Calculated properties

In the lab, CrAs (Pnma) shows an ordered moment of 1.7 μB (MnP type, for Cr). We ran DFT-PBEsol on orthorhombic CrAs and found that its density of states within about 0.2 eV of the Fermi level is 0.719 states/eV per atom, its spin polarisation near the Fermi level is 10.59 % and its largest spin moment on one atom is 2.259 μB.

We ran DFT-PBEsol on Ni at the Ag position (Ni_Ag) (site 2 of 3) in monoclinic Ag3Cu3Sn2 (Pm) (dopant: Ni, 8.33%) and found that its density of states within about 0.4 eV of the Fermi level is 0.272 states/eV per atom.

When a neutral F vacancy (1-fold site) in BiF5 (I4/m) (24-atom cell, Bi-rich) is calculated with PET-OMat-S (machine-learned potential) (remark: doubtful: it includes the strain energy of another functional's geometry), the formation energy is -0.80 eV.

When F at the O position (F_O) in t-HfO2 (dopant: F, 25%) is calculated with DFT-PBE (remark: doubtful), the net spin moment of the cell is 0.914 μB and the largest spin moment on one atom is 0.570 μB.

We ran PBE+D3(BJ) on MoSTe (P-3m1) and found that its volume is 20.5 Å³ per atom.

We ran SCAN on a sheet of SnPb3S2Se2 (remark: doubtful) and found that its ionization potential is 4.60 eV.

We ran DFT-PBE on the NiAs-type NiS(10-10) surface (d_slab = 6.0 Å) and found that its work function is 5.38 eV.

We ran DFT-PBEsol on a neutral Sb vacancy (V_Sb) (next to 2 Ga and 2 In) in orthorhombic ordered In0.25Ga0.5Al0.25Sb (Pmm2) (-1.6% equibiaxial strain parallel to (001) ({001} of the underlying tetragonal lattice), 32-atom simulation cell, pure elements as reservoirs) and found that its formation energy is 2.20 eV.